With r²SCAN, we obtain for BaPa$_{2}$O$_{6}$ (space group Immm) an ion-clamped dielectric constant (r²SCAN) of 5.41. With r²SCAN, we obtain for double perovskite Cs2NaBiF6 an ion-clamped dielectric constant (r²SCAN) of 2.40. Calculations on LiLa$_{3}$SnS$_{7}$ (space group P6$_{3}$) with r²SCAN yield an ion-clamped dielectric constant (r²SCAN) of 6.44. With r²SCAN, we obtain for Be$_{2}$BCN (space group P6$_{3}$/mmc) an ion-clamped dielectric constant (r²SCAN) of 5.66. With r²SCAN, we obtain for CuNbI6 (space group P1) an ion-clamped dielectric constant (r²SCAN) of 11.93. Calculations on Sr$_{2}$BiTaO$_{6}$ (space group R3) with r²SCAN yield an ion-clamped dielectric constant (r²SCAN) of 4.63. With r²SCAN, we obtain for Sr$_{2}$Lu$_{2}$Hg$_{3}$O$_{8}$ (space group R$\bar{3}$m) an ion-clamped dielectric constant (r²SCAN) of 3.95. With r²SCAN, we obtain for SrCdSbF (space group P4/nmm) an ion-clamped dielectric constant (r²SCAN) of 8.09. With r²SCAN, we obtain for BePO$_{2}$F$_{3}$ (space group I2$_{1}$2$_{1}$2$_{1}$) an ion-clamped dielectric constant (r²SCAN) of 1.71. With r²SCAN, we obtain for ordered Mg$_{0.25}$Zn$_{0.75}$S (space group P$\bar{4}$3m) an ion-clamped dielectric constant (r²SCAN) of 4.97. With r²SCAN, we obtain for Li$_{7}$N$_{2}$Cl (space group R$\bar{3}$m) an ion-clamped dielectric constant (r²SCAN) of 4.17. With r²SCAN, we obtain for ScIrS$_{3}$ (space group Pnma) an ion-clamped dielectric constant (r²SCAN) of 14.09.